DFT results

At the r²SCAN level, Pb3O5 (space group Cmce) shows a formation energy of -1.00 eV per atom.